the reaction AlH2(N(CH3)2)* → AlH(N(CH3)2)* + H* on Al-terminated θ-CuAl2(001) was studied in harmonic transition-state theory on rev-vdW-DF2 (remark: this method missed its lab check on barriers), where its log10 of the forward rate constant in s⁻¹ (200 °C) equals 5.4, its log10 of the forward rate constant in s⁻¹ (300 °C) equals 6.7, its log10 of the forward rate constant in s⁻¹ (400 °C) equals 7.7, its log10 of the backward rate constant in s⁻¹ (300 °C, per site at unit coverages) equals 8.1 and its log10 of the reaction probability per collision from the gas (300 °C) equals 0.0.
Within harmonic transition-state theory on RPBE//rev-vdW-DF2, the elementary step Al(CH3CH(CH2)CH3)Cl* → Cl* + Al(CH3CH(CH2)CH3)* on the Al/Sc termination of Al3Sc(111) is found to have a log10 of the forward rate constant in s⁻¹ (200 °C) of 10.8, a log10 of the forward rate constant in s⁻¹ (300 °C) of 11.2, a log10 of the forward rate constant in s⁻¹ (400 °C) of 11.4 and a log10 of the backward rate constant in s⁻¹ (300 °C, per site at unit coverages) of 11.3.